First-principles data

DFT (r2SCAN) gives substitutional Cl on the Ni sublattice at the NiAl(110)/N-terminated wurtzite AlN(000-1) coincidence interface (area per solute 0.93 nm², supercell with 8:11 surface cells, rotation angle 12.4°, in-plane strains in AlN of 3.7% and -2.7%) (remark: not checked against measurements; an idealized interface, with no sites tried inside the AlN; a lower, rearranged form isn't counted; the conductor would break within itself first) a fracture-surface segregation energy of a substitutional solute relative to bulk NiAl, solute on the NiAl side (negative if bound) of -5.58 eV.